{"formula": "ordered Cd0.25Mg0.75O", "sg": "P3m1", "xc": "PET-OMat-S (machine-learned potential)", "shear modulus (Hill average) [GPa]": 39.74, "Young's modulus (Hill average) [GPa]": 105.9, "elastic constant C11 [GPa]": 157.6, "elastic constant C12 [GPa]": 76.52, "elastic constant C13 [GPa]": 79.66, "elastic constant C33 [GPa]": 163.3}
{"formula": "HfSiCSn", "sg": "P3m1", "xc": "rev-vdW-DF2", "remark": "doubtful: it includes the strain energy of another functional's geometry", "energy of formation [eV per atom]": 0.35}
{"formula": "MoC", "sg": "P4/nmm", "case": "under 10 GPa", "xc": "DFT (PBE)", "volume [Å³ per atom]": 10.1}
{"formula": "MoAs2", "sg": "C2/m", "case": "[001], [010] shear strain component = +3.6%", "xc": "DFT (r2SCAN)", "mean distance to the nearest neighbour [Å]": 2.537, "shortest distance from As to its first shell of neighbours [Å]": 2.438, "longest distance from As to its first shell of neighbours [Å]": 2.963}
{"formula": "In2Ga2Se3Te", "sg": "P3m1", "case": "+1% biaxial strain in the (0001) plane", "xc": "PBE+D3(BJ)", "lattice constant a [Å]": 4.005, "lattice constant c [Å]": 16.49, "density [g/cm³]": 5.319, "mean distance to the nearest neighbour [Å]": 2.613, "shortest distance from Te to its first shell of neighbours [Å]": 2.795, "longest distance from Te to its first shell of neighbours [Å]": 2.795}
{"formula": "ordered Sn0.5Ge0.5", "sg": "I-4m2", "xc": "LAK", "density of states within about 0.2 eV of the Fermi level [states/eV per atom]": 0.066}
{"formula": "GaAlAsSb", "sg": "Pmm2", "xc": "PET-MAD-S 1.6 (machine-learned potential)", "bulk modulus [GPa]": 58}
{"formula": "anatase TiO2", "case": "under 4.5 GPa", "xc": "DFT (PBE)", "density [g/cm³]": 3.874, "mean distance to the nearest neighbour [Å]": 1.935, "shortest distance from Ti to another atom [Å]": 1.935, "measured": "TiO2 (anatase, I41/amd) at ambient pressure: density = 3.84 g/cm³ (specific gravity)"}
{"formula": "MgCuO2", "sg": "R-3m", "xc": "DFT (PBEsol)", "density [g/cm³]": 5.328, "mean distance to the nearest neighbour [Å]": 2.097, "lattice constant a [Å]": 2.998, "lattice constant c [Å]": 14.40, "mean distance from the Cu site to its 6 nearest neighbours [Å]": 2.124}
{"formula": "ReSSe", "sg": "R3m", "xc": "PBE+D3(BJ)", "density of states within about 0.2 eV of the Fermi level [states/eV per atom]": 0.715, "mean Fermi velocity [10⁵ m/s]": 3.402, "shear modulus (Hill average) [GPa]": 26.87, "Young's modulus (Hill average) [GPa]": 69.31, "elastic constant C11 [GPa]": 142.6, "elastic constant C12 [GPa]": 7.14}
{"formula": "WC-type NbN", "case": "biaxial ε∥ = +1.5%, (0001) plane", "xc": "DFT (LDA)", "density of states within about 0.2 eV of the Fermi level [states/eV per atom]": 0.136, "energy relative to the unstrained cell [meV/atom]": 11.76, "mean in-plane stress, positive in tension [GPa]": 11.34}
{"formula": "MoSeTe", "sg": "P-6m2", "case": "-1.5% biaxial strain in the (0001) plane", "xc": "HSE06@PBE", "theoretical band gap [eV]": 0.88}